InGaAl2Sb4 in Cm was studied in PBE+D3, where its hole mass (harmonic mean over directions) equals 0.097 m_e.

Within DFT-PBEsol, Cl substituting for Se in a sheet of WMoS2Se2 (under +2.25% of biaxial strain in its plane, 12.5% Cl) is found to have a calculated widest gap near the Fermi level of 1.117 eV and a calculated gap between filled and empty levels of 0.000 eV.

Within PBE+D3(BJ), the neutral Br vacancy in GaSBr in Pmmn (24-atom supercell, referenced to the pure elements) is found to have a formation energy of 2.4 eV.

Within DFT-PBEsol, substitutional Pb on the Ti site (next to 6 C) in Ti₂CN in R-3m (dopant: Pb, 25%) is found to have a density of states within about 0.4 eV of the Fermi level of 0.187 states/eV per atom.